DFT results

With vdW-DF-cx, we obtain for LaCa2N2 (#166) a mass density of 3.79 g/cc, an energy above the lowest-energy combination of other phases of 21 meV per atom and a DOS at the Fermi level of 0.18 per eV per atom. Calculations on MgAs2Br2 (#166) with rev-vdW-DF2 yield a mass density of 4.17 g/cc and an energy above the lowest-energy combination of other phases of 37 meV per atom. Calculations on NiSr3O4 (#139) with r2SCAN+rVV10 yield a mass density of 5.49 g/cc, an energy above the lowest-energy combination of other phases of 138 meV per atom and a cohesive energy (E_coh) of 5.23 eV per atom. Calculations on InCsTe2 (#122) with r2SCAN+rVV10 yield a mass density of 4.92 g/cc, an energy above the lowest-energy combination of other phases of 56 meV per atom and a cohesive energy (E_coh) of 2.97 eV per atom. Calculations on GaBaN (#129) with r2SCAN meta-GGA yield a mass density of 5.55 g/cc, an energy above the lowest-energy combination of other phases of 98 meV per atom, a cohesive energy (E_coh) of 3.81 eV per atom and a DOS at the Fermi level of 0.28 per eV per atom. Calculations on Cs11BaYZr5As12 (P1) with r2SCAN meta-GGA yield a mass density of 4.19 g/cc, an energy above the lowest-energy combination of other phases of 27 meV per atom and a cohesive energy (E_coh) of 3.49 eV per atom. With vdW-DF3-opt2, we obtain for Re2PdO8 (#81) a mass density of 5.41 g/cc and an energy above the lowest-energy combination of other phases of 50 meV per atom. Calculations on Ag2Cu4Ta2TeSe7 (Cm) with r2SCAN+rVV10 yield a mass density of 6.38 g/cc, an energy above the lowest-energy combination of other phases of 24 meV per atom and a cohesive energy (E_coh) of 4.31 eV per atom. With r2SCAN meta-GGA, we obtain for SrCaNi2H6 (P4/mmm) a mass density of 4.55 g/cc, an energy above the lowest-energy combination of other phases of 23 meV per atom, a cohesive energy (E_coh) of 3.19 eV per atom and a DOS at the Fermi level of 0.20 per eV per atom. Calculations on In2ScCu6Lu3O12 (#12) with r2SCAN+U yield a mass density of 6.79 g/cc and an energy above the lowest-energy combination of other phases of 35 meV per atom. Calculations on Y2MnTe7 (Cmmm) with r2SCAN+rVV10 yield a mass density of 6.39 g/cc, an energy above the lowest-energy combination of other phases of 36 meV per atom, a cohesive energy (E_coh) of 3.91 eV per atom and a DOS at the Fermi level of 0.26 per eV per atom. Calculations on LaBi (Fm-3m) with r2SCAN+rVV10 yield a mass density of 7.94 g/cc, a cohesive energy (E_coh) of 4.69 eV per atom and a DOS at the Fermi level of 0.078 per eV per atom. Calculations on MgSiN2 (#92) with r2SCAN meta-GGA yield a mass density of 3.08 g/cc, an energy above the lowest-energy combination of other phases of 26 meV per atom and a cohesive energy (E_coh) of 5.33 eV per atom. Measurements on MgSiN2 (Pna21) find a density of 3140 kg/m³ (ceramic, 300 K). Calculations on Pt2Ga2Al (P3m1) with r2SCAN meta-GGA yield a mass density of 11.43 g/cc, an energy above the lowest-energy combination of other phases of 33 meV per atom, a cohesive energy (E_coh) of 4.92 eV per atom and a DOS at the Fermi level of 0.17 per eV per atom. With r2SCAN+U, we obtain for CrNiMg30O32 (#123) a mass density of 3.76 g/cc and an energy above the lowest-energy combination of other phases of 31 meV per atom. Calculations on Al2Zn2SrGe2 (#166) with r2SCAN meta-GGA yield a mass density of 4.73 g/cc, a cohesive energy (E_coh) of 3.00 eV per atom and a DOS at the Fermi level of 0.216 per eV per atom. Calculations on Na2LiMgB6C6 (P312) with r2SCAN meta-GGA yield a mass density of 2.32 g/cc, an energy above the lowest-energy combination of other phases of 54 meV per atom, a cohesive energy (E_coh) of 5.70 eV per atom and a DOS at the Fermi level of 0.18 per eV per atom. With r2SCAN+rVV10, we obtain for Ta2CoLi3O8 (#12) a mass density of 6.51 g/cc, an energy above the lowest-energy combination of other phases of 142 meV per atom and a cohesive energy (E_coh) of 6.02 eV per atom. Calculations on ZnHgMg2Sb4 (#7) with r2SCAN meta-GGA yield a mass density of 6.00 g/cc and a cohesive energy (E_coh) of 2.13 eV per atom. With GGA-PBEsol, we obtain for HfZrGa6 (I4mm) a mass density of 8.61 g/cc, an energy above the lowest-energy combination of other phases of -1 meV per atom and a DOS at the Fermi level of 0.24 per eV per atom. Calculations on Sc2LiO3 (#164) with r2SCAN meta-GGA yield a mass density of 3.85 g/cc, an energy above the lowest-energy combination of other phases of 71 meV per atom, a cohesive energy (E_coh) of 6.19 eV per atom and a DOS at the Fermi level of 0.21 per eV per atom. Calculations on NbC8 (#191) with r2SCAN meta-GGA yield a mass density of 3.72 g/cc, an energy above the lowest-energy combination of other phases of 471 meV per atom, a cohesive energy (E_coh) of 7.15 eV per atom and a DOS at the Fermi level of 0.19 per eV per atom. With r2SCAN+rVV10, we obtain for TlNbI3Br2Cl (Cc) a mass density of 5.14 g/cc, an energy above the lowest-energy combination of other phases of 14 meV per atom and a cohesive energy (E_coh) of 3.09 eV per atom. Calculations on CuSr2O2F2 (#139) with r2SCAN+U yield a mass density of 5.10 g/cc and an energy above the lowest-energy combination of other phases of 21 meV per atom.